CdZn₂Se₃ (space group Cc) / DFT (r2SCAN) / modulus of elasticity in shear: 24 GPa / elastic modulus: 63 GPa
Fe₂Co₅ (space group C2/m) / DFT (r2SCAN) / modulus of elasticity in shear: 112 GPa / elastic modulus: 284 GPa
LuWO₄ (space group P2/c) / r2SCAN+U / modulus of elasticity in shear: 76 GPa / elastic modulus: 199 GPa
HfTaAlC (space group P6̄m2) / DFT (r2SCAN) / modulus of elasticity in shear: 125 GPa / elastic modulus: 304 GPa
InAlS₃ (space group P6₁) / r2SCAN+rVV10 / modulus of elasticity in shear: 20 GPa / elastic modulus: 50 GPa
Na₃Sn₅ (space group I4/mmm) / DFT (r2SCAN) / modulus of elasticity in shear: 19 GPa / elastic modulus: 48 GPa
Mn3O5(OH) (space group Pnma) / DFT (r2SCAN) / modulus of elasticity in shear: 55 GPa / elastic modulus: 146 GPa
Fe₂Ga₃Si (space group Fd3̄m) / DFT (r2SCAN) / modulus of elasticity in shear: 60 GPa / elastic modulus: 153 GPa
AuScS₂ (space group P6₃/mmc) / r2SCAN+rVV10 / modulus of elasticity in shear: 18 GPa / elastic modulus: 50 GPa
Mg₂MnF₆ (space group P4₂/mnm) / r2SCAN+U+rVV10 / modulus of elasticity in shear: 43 GPa / elastic modulus: 114 GPa
Li₄BeCl₆ (space group Cc) / r2SCAN+rVV10 / modulus of elasticity in shear: 12 GPa / elastic modulus: 30 GPa
Hg3Te2S (space group Imm2) / r2SCAN+rVV10 / modulus of elasticity in shear: 13 GPa / elastic modulus: 36 GPa